crystal & space group & case & theory & remark & result \\
\hline
tetragonal BaTiO₃ & P4mm & Se atom occupying an O lattice site, on the 1b site with 2 Ti neighbours at a mean 2.05 Å & DFT (r2SCAN) & the perfect host is probably unstable at 0 K & nearest-neighbour distance dNN of Se (neighbour: O), charge +4 1.79 Å; distance of the Se atom from the lattice site, charge +4 0.92 Å; nearest-neighbour distance dNN of Se (neighbour: O), charge +2 1.88 Å; distance of the Se atom from the lattice site, charge +2 0.19 Å \\
Dy2O3 & Ia-3 & Se on O's site & DFT (r2SCAN) & - & nearest-neighbour distance dNN of Se (neighbour: O), charge +1 2.42 Å; distance of the Se atom from the lattice site, charge +1 0.82 Å; nearest-neighbour distance dNN of Se (neighbour: Dy), charge 0 2.56 Å; distance of the Se atom from the lattice site, charge 0 0.52 Å; nearest-neighbour distance dNN of Se (neighbour: Dy), charge -1 2.56 Å; distance of the Se atom from the lattice site, charge -1 0.51 Å \\